Simulation summary

Task: estimate the r²SCAN+rVV10 result for the reaction O-SiMe3* + O → O-SiMe2(CH2)* + OH (hydrogen abstraction by a radical; following O-H* + SiMe3(NMe2) → O-SiMe3* + HNMe2; the grafted Si is bonded to one O of the surface) on α-cristobalite SiO2(101) with 4.9 Q3 silanols (single Si-OH) per nm² (1.63 nm² supercell) (remark: not checked against measurements).
Answer: precursor-state adsorption energy before reaction (negative = bound) -0.04 eV, energy of the separated products relative to the separated reactants -0.19 eV, reaction energy ΔE, separated reactants → separated products, at the most favorable site found -0.26 eV, reaction energy excluding product desorption (separated reactants to adsorbed products) -0.37 eV and desorption energy E_des (gaseous product) 0.17 eV

Q: What does HSE06-D3(BJ)//r²SCAN+rVV10 with a ωB97M-V cluster correction give for the etch step (*Si)2(*SiF)Si• + SF6(g) → (*Si)2(*SiF)SiF + SF5(g) (the dangling bond taking F from SF6) on Si(100) 2×1 with both atoms of every dimer bearing one F (1.18 nm² supercell) (remark: not checked against measurements)?
A: The adsorption energy of the unreacted molecule (negative = exothermic) is -0.23 eV and the ΔE (separated reactants → separated products) is -1.28 eV.